Computed values

Compound  Space group  Case  Functional  Volume [Å³/atom]
Nb3MoRu2  Cmmm  +1.5% biaxial strain in the (001) plane  PET-MAD-S 1.6 (machine-learned potential)  16.5
CrSbF6  R-3  -  PBEsol+U  13.2
Sc<sub>2</sub>O<sub>2</sub>Se  P-3m1  -2% [0001] uniaxial strain  DFT-HSE06  14.2
InTeS  Cmcm  external pressure of 4.5 GPa  DFT-PBEsol  23.6